According to r2SCAN+rVV10, Gd6RuCl10 [P-1] has an electron mass 18° off the [10−1] direction of 11 mₑ, an electron mass 12° off the [1−11] direction of 16 mₑ and an electron mass 11° off the [111] direction of 32 mₑ.